tetragonal La₅InSe₄ (space group I4/m) by hybrid DFT (HSE06) (remark: doubtful: it includes the strain energy of another functional's geometry) -> enthalpy of formation -1.87 eV per atom
monoclinic FrAgSnCl₂F₄ (space group C2) by DFT (r2SCAN) -> enthalpy of formation -2.12 eV per atom
trigonal Pu₂TaRh₉ (space group P3̄m1) by DFT (r2SCAN) (remark: doubtful: a missing or small moment may come from starting with too little spin, or none) -> enthalpy of formation -0.18 eV per atom
Fe3PtNi4 (space group Cmmm) by DFT-PBEsol -> enthalpy of formation -0.09 eV per atom
monoclinic BeSb₂ (space group C2/c) by vdW-DF3-opt1 (remark: doubtful: it includes the strain energy of another functional's geometry) -> enthalpy of formation 0.05 eV per atom
orthorhombic HfZrNi₄Cu₆ (space group Immm) by MACE-MPA-0 (machine-learned potential) -> enthalpy of formation -0.18 eV per atom
hexagonal La₆InGe₂ (space group P6̄2m) by PET-OMAD-S (machine-learned potential) -> enthalpy of formation -0.58 eV per atom
monoclinic VH₄O₂Cl₂ (space group C2/m) by DFT (r2SCAN) (remark: not the ground state) -> enthalpy of formation -1.28 eV per atom
AgSb2Te4 (space group R-3m), sheet, 1 layer by PBEsol+D3(BJ) (remark: doubtful: it includes the strain energy of another functional's geometry) -> enthalpy of formation 0.04 eV per atom
monoclinic Ga₃Al₂As₃PSb (space group C2) by hybrid DFT (HSE06) -> enthalpy of formation -0.46 eV per atom
AgGe2As3 (space group Cc) by DFT (r2SCAN) -> enthalpy of formation 0.02 eV per atom
monoclinic Co₂NiPtB₄ (space group Cm) by LAK (remark: doubtful: it includes the strain energy of another functional's geometry) -> enthalpy of formation -0.02 eV per atom
monoclinic La₂WMoC₃ (space group Cm) by r²SCAN+SOC (remark: doubtful: it includes the strain energy of another functional's geometry) -> enthalpy of formation -0.30 eV per atom
monoclinic In₅P₂As₂Sb (space group Cm) by r²SCAN+SOC (remark: doubtful: it includes the strain energy of another functional's geometry) -> enthalpy of formation -0.34 eV per atom
Cd5S3SeTe (space group Imm2) by DFT-PBEsol -> enthalpy of formation -0.56 eV per atom
cubic Co₂Si₃Ge (space group Pn3̄m) by DFT (r2SCAN) -> enthalpy of formation -0.29 eV per atom
orthorhombic TeSO₄ (space group Ima2) by DFT (r2SCAN) -> enthalpy of formation -1.12 eV per atom
monoclinic SrRuSi₂ (space group P2₁/m) by mBEEF (remark: doubtful: it includes the strain energy of another functional's geometry) -> enthalpy of formation -0.51 eV per atom
rhombohedral Ga₆AlN₇ (space group R3m) by DFT (LDA) (remark: doubtful: it includes the strain energy of another functional's geometry) -> enthalpy of formation -1.08 eV per atom
tetragonal CeOs₂Si₂ (space group I4/mmm) by DFT-PBEsol -> enthalpy of formation -0.71 eV per atom
orthorhombic Ti₂NbNi₃Cu₃Al₃ (space group Imm2) by BEEF-vdW -> enthalpy of formation -0.42 eV per atom
hexagonal CaHSBr (space group P6₃mc) by DFT (LDA) (remark: doubtful: it includes the strain energy of another functional's geometry) -> enthalpy of formation -1.51 eV per atom
Sc5TiAs6 (space group C2/m) by DFT-PBEsol -> enthalpy of formation -1.33 eV per atom
LaB4C4 (space group P-6m2) by WC -> enthalpy of formation -0.09 eV per atom